DFT results

We ran GGA-PBEsol on TiReTc2 in Fm-3m and found that its logarithmic average phonon frequency ω_log with spin-orbit coupling is 18.0 meV, its λ_L (clean limit, with SOC) is 56 nm, its coherence length ξ of the defect-free superconductor with spin-orbit interaction is 36 nm, its superconducting gap variation over the Fermi surface with SOC is 50 % and its λ⟨ω²⟩ with SOC is 340 meV².